[DFT-HSE06] ZrSnS4 [Pmn21], In substituting for Sn, 1 in 4: theoretical largest E_g near the Fermi energy = 0.568 eV, theoretical HOMO-LUMO energy gap ΔE_HL = 0.000 eV
[DFT-r2SCAN] Pd4Te [P-421c], (001) surface, 11.5 Å film: surface energy per unit area = 1.14 J m⁻²
[DFT-r2SCAN] cubic Laves phase NbCr2, Ir(Nb) defect, on 1 of 8 sublattice sites: a-axis length = 6.877 angstrom, average nearest-neighbor distance at the 16-coordinate dopant site = 2.860 angstrom, atomic volume change ΔΩ/Ω_0 = -1.574 %
[DFT-r2SCAN] Cu2NiZnTe4 [I-42m]: electronic density of states near the Fermi level (within about 0.4 eV) = 0.683 states/eV per atom
[DFT (LDA)] (010) Ca3Ga4Al2 surface [C2/m], 8.8 Å thick film: work function φ = 3.93 eV
[DFT-PBEsol] Rh4Pt5, (110) thin film, parent-cubic {100} orientation, thickness of about 12 Å, with replacement of the outermost platinum by nickel: net spin moment = 0.34 μ_B/atom
[DFT-PBEsol] MgYZn2In [F222]: heat of formation = -0.30 eV atom⁻¹
[DFT (LDA)] Ga4Al4N7As [Cm], Hg substituting for Al (site 3 of 4), 25% Hg (remark: doubtful: the k-mesh, or the interpolation on it, may be too coarse): electronic density of states near the Fermi level (within about 0.4 eV) = 0.170 states/eV per atom
[r²SCAN+rVV10] GeSb2Te4 [R3m], Tl(Ge) defect, on 1 of 4 sublattice sites: a-axis length = 4.243 angstrom, unit-cell edge length c = 42.88 angstrom, average nearest-neighbor distance at the 3-coordinate dopant site = 3.022 angstrom, atomic volume change ΔΩ/Ω_0 = 1.003 %
[DFT-r2SCAN] V2Pd3 [I4/mmm], (110) surface, 3.8 Å film: electronic density of states near the Fermi level (within about 0.2 eV) = 1.157 states/eV per atom
[rVV10] RbLiWO4 [I-4], neutral V(Li) defect, 28-atom simulation cell: net μ_spin per cell = 0.999 Bohr magnetons, maximum site-projected spin moment = 0.095 Bohr magnetons
[DFT (LDA)] Na2AgPbCl6 [R3], neutral V(Cl) defect (site 2 of 2), 30-atom simulation cell, with respect to the elemental phases (remark: doubtful: it includes the strain energy of another functional's geometry): ΔE_f = 1.18 eV
[rMS-RPBEl] SbBrCl3 [P1], neutral V(Cl) defect (site 4 of 6), 30-atom simulation cell, with respect to the elemental phases (remark: doubtful: it includes the strain energy of another functional's geometry): ΔE_f = 0.76 eV
[DFT (LDA)] Si4C [Imm2], neutral V(Si) defect (site 5 of 5), 30-atom cell, C-rich growth conditions (remark: doubtful: it includes the strain energy of another functional's geometry): ΔE_f = 2.68 eV
[EV93] Al2Te2ClI [P1]: effective mass of electrons = 0.40 m_0
[PET-OMat-S (machine-learned potential)] (0001) Fe2Ni7 surface [P-31m], 18.1 Å thick film: surface energy per unit area = 1.86 J m⁻²
[DFT-r2SCAN] Sr2CuGe2O7 [P-421m], (100) surface, 8.3 Å film: net spin moment = 0.08 μ_B/atom
[DFT-PBEsol] Sc4IrAg3 [R-3m]: electronic density of states near the Fermi level (within about 0.4 eV) = 0.776 states/eV per atom
[DFT-HSE06] (111) Hf2Rh6C surface [Fm-3m], 4.6 Å thick film: work function φ = 4.86 eV
[r²SCAN-L] RhPt2Ga2 [P-3m1]: electronic density of states near the Fermi level (within about 0.4 eV) = 0.243 states/eV per atom
[DFT-PBEsol] MgSc2Zn [P4mm], (110) surface, 11.1 Å film: electronic density of states near the Fermi level (within about 0.2 eV) = 1.207 states/eV per atom
[DFT-r2SCAN] (100) LaPdCuSn2 surface [P4/nmm], 6.7 Å thick film: electronic density of states near the Fermi level (within about 0.2 eV) = 0.743 states/eV per atom
[DFT-PBEsol] Ta3Mo2 [I4/mmm]: c33 = 369.8 GPa, c44 = 57.02 GPa, VRH Poisson's ratio = 0.358, polycrystalline longitudinal sound velocity = 4.773 km s⁻¹, aggregate shear-wave velocity V_S = 2.244 km s⁻¹, θ_D^el = 295.0 K
[MACE-MPA-0 (machine-learned potential)] Zr4NiGa [I422], (100) surface, 13.3 Å film: surface energy per unit area = 1.80 J m⁻²
[DFT-PBEsol] AgCu8Se6 [R-3], neutral Cu(i) defect, 30-atom simulation cell: electronic density of states near the Fermi level (within about 0.4 eV) = 0.446 states/eV per atom
[vdW-DF3-opt2] Ti2Nb2C3N [R-3m]: theoretical E_gap = 0.00 eV
[DFT (LDA)] CaZr3N4 [P6_3/mmc]: electronic density of states near the Fermi level (within about 0.4 eV) = 0.257 states/eV per atom
[r²SCAN+SOC] Hf3Au2Al [Fd-3m], neutral Au(Al) defect, 24-atom simulation cell, with respect to the elemental phases: ΔE_f = 0.87 eV
[DFT-PBEsol] TiV2Sb [P4_2/mmc], neutral vanadium on the Ti site, 32-atom simulation cell: electronic density of states near the Fermi level (within about 0.4 eV) = 1.159 states/eV per atom
[vdW-DF3-opt2] PdCuGa, (100) thin film, approx. thickness 8 Å, Pt instead of the outermost Cu: work function φ = 5.04 eV
[DFT-r2SCAN] PdCrO4 [I4_1md], vanadium substituting for Cr, on 1 of 4 sublattice sites: a-axis length = 6.343 angstrom, unit-cell edge length c = 6.002 angstrom, average nearest-neighbor distance at the 6-coordinate dopant site = 1.889 angstrom, atomic volume change ΔΩ/Ω_0 = 0.662 %
[BEEF-vdW] (0001) CoAl3 surface [P6_3/mmc], 7.5 Å thick film: electronic density of states near the Fermi level (within about 0.2 eV) = 0.648 states/eV per atom